Simulation summary

According to WC, AlCuNd (P-62m, #189) has a DOS within ~0.2 eV of EF of 4.885 states/eV per atom, a spin polarisation of the electronic states near the Fermi level of 89.96 % and a maximum local spin moment of 3.263 μ_B.